Calculated properties

Compound & Symmetry & Case & Method & Remark & Result \\
\hline
Pb15Tm8CdSb8O48 & P1 & - & r²SCANh & 4f levels left out & calculated band gap 4.0 eV \\
V2FeGe & P42/mmc & - & r2SCAN meta-GGA & - & largest atomic moment 2.53 μB; magnetisation 0.36 T; size of the spin polarisation at Fermi level 23 %; lead of parallel spins over the best other order 30 meV per magnetic atom \\
KTlCO3 & P-3m1 & - & r²SCAN+rVV10 & - & energy of formation -1.6 eV/atom \\
CuIn2AsTe2(001) & I-4m2 & - & r²SCAN+rVV10 & - & semilocal electron affinity 4.42 eV; semilocal ionisation energy 4.70 eV \\
LaCu4Si2(131) & Cmmm & - & r2SCAN meta-GGA & - & surface energy 1.4 J/m2 \\
Ni4Ta2O9(10-12) & P-3c1 & - & r2SCAN meta-GGA & - & adsorption energy of whole H2 in r2SCAN -0.20 eV \\
TiNiZn2 & F-43m & - & r2SCAN meta-GGA & - & shear modulus 54 GPa; Young's modulus 144 GPa \\
Ta3Te & P4/nmm & - & rev-vdW-DF2 & - & density 13.49 g/cm³; energy above competing phases -1 meV/atom; states at Fermi level 0.67 per eV per atom \\
SrPt3Ag2 & P6/mmm & - & r2SCAN meta-GGA & - & volume 20 Å³/atom \\
MgCoAl2(010) & Cmcm & - & r2SCAN meta-GGA & on (010), N next to Mg, H to Co & barrier to splitting adsorbed NH3 in r2SCAN 0.90 eV; transition-state energy for splitting NH3 in r2SCAN -0.057 eV \\
Ti2Mn4Al3 & P-3m1 & (02-23) surface & r2SCAN meta-GGA & - & work function 3.7 eV \\
ScInTe3 & C2/m & - & r²SCAN+rVV10 & - & density 5.45 g/cm³; energy above competing phases 63 meV/atom; cohesive energy 3.74 eV/atom \\